Calculated properties

[GGA-PBEsol] MgMoSe4 (P2/c): density of states N(E) averaged over approximately EF ± 0.4 eV = 0.468 states/eV per atom
[GGA-PBEsol] tetragonal Sn2ScLa9 (P4/mmm), point defect Vac_La (q = 0) (site 4 of 4), 24-atom supercell: density of states N(E) averaged over approximately EF ± 0.4 eV = 1.315 states/eV per atom
[r²SCAN+SOC] orthorhombic Pd2B (Pnnm), point defect Au_Pd, substituted fraction x = 1/16 (remark: doubtful: it includes the strain energy of another functional's geometry): substitution energy E_sub = 1.0 eV
[GGA-PBEsol] MgCd3S2Se2 (R3m), neutral Cd vacancy (next to 4 Se), 32-atom cell, from the pure elements (remark: doubtful): defect formation enthalpy ΔHf = 3.2 eV
[sX-LDA] monoclinic GeSi5(001) (P2/c), slab thickness 12.3 Å, H-passivated: calculated band-gap energy = 1.4 eV
[PET-MAD-S 1.6 (machine-learned potential)] orthorhombic TaZr2Ge6 (C222): cell volume per atom = 17 Å³ per atom
[WC] triclinic Ga2HgSe3Te (P1), point defect Ag_Hg, substituted fraction x = 1/5 (remark: doubtful: the moment doesn't fit the electron count, so bands are partly filled on this k-mesh): net spin magnetic moment per cell = 0.565 μB, maximum local spin moment = 0.167 μB
[r²SCAN] RuAgCuO4 (Imma), Ir substituting for Ru, 1 in 4: density of states N(E) averaged over approximately EF ± 0.4 eV = 0.285 states/eV per atom, electron spin polarization in an energy window around EF = -7.40 %, net spin magnetic moment per cell = 6.923 μB, maximum local spin moment = 1.579 μB
[LDA] trigonal AlAu2Y3Mg3 (P31m), point defect Ca_Mg, substituted fraction x = 1/9: density of states N(E) averaged over approximately EF ± 0.4 eV = 0.661 states/eV per atom
[HSE] monoclinic CuAuK4As2 (C2/m): calculated width of the largest electronic gap close to EF = 1.699 eV, calculated HOMO-LUMO gap = 1.699 eV
[rMS-RPBEl] tetragonal CdAs2 (I4122), point defect Sr_Cd, substituted fraction x = 1/16 (remark: doubtful: it includes the strain energy of another functional's geometry): substitution energy E_sub = -1.6 eV
[r²SCAN] La4Pd3Rh (Cm): heat of formation = -0.8 eV/atom